{"compound": "pristine NiSi(010) in the Pnma setting with b as the smallest lattice parameter", "system": "surface Ni atom (bonded to 4 Si, and to In of the adsorbate; level with the adsorbate-free surface's top heavy atom) beside reacted InCl3 (split into In (on Ni) and 3 × Cl (on Si)), coverage 0.89 per nm²", "method": "r2SCAN on r2SCAN+rVV10 geometries", "remark": "the thin slab distorts; the surface is metastable, as it has a lower form; other products may be lower", "Ni Bader charge (ground state) [e]": -0.63, "Ni Bader charge (core-hole state, incl. hole charge) [e]": -0.22}